DFT results

r²SCAN gives orthorhombic NbWMo2B4 in Amm2 a states at the Fermi level of 0.37 per eV per atom.
r²SCAN gives rhombohedral Ba2Pt6AsP in R-3m (remark: metallic, and in good metals electrons carry most of the heat) a bulk over shear modulus of 3.67, a longitudinal sound speed of 3.72 km/s, a transverse sound speed of 1.66 km/s, a mean sound speed of 1.88 km/s, a Debye temperature of 203 K and a minimum lattice thermal conductivity of 0.52 W/(m K).